DFT results

Formula & Symmetry & Case & Functional & Remark & Result \\
\hline
Mo3NbS4Se4 & P-6m2, #187 & - & GFN1-xTB (tight binding) & doubtful: it relaxed to a cell whose proportions differ from the given one's by over 8% & average DOS within approximately ±0.4 eV of the Fermi level 0.387 states/eV per atom; G_VRH 20.19 GPa; VRH-averaged elastic modulus E 53.42 GPa; C11 126.6 GPa; C12 36.98 GPa; C13 13.31 GPa \\
SnSi3 & Pm & Bi substituting for Sn (site 3 of 3), 1 in 6 & HSE06 & - & substitution energy 0.93 eV \\
Sc2Mn3Ge & P63/mmc & (10-10) surface, 8.5 Å film & PBEsol & - & average DOS within approximately ±0.2 eV of the Fermi level 0.944 states/eV per atom; spin polarization ratio near the Fermi energy 6.75 %; max. atomic spin moment ms 3.299 μ_B \\
Ga5PSb4(100) & Imm2, #44 & 6.3-Å-thick slab & LDA & - & ionization potential (IP) 5.02 eV \\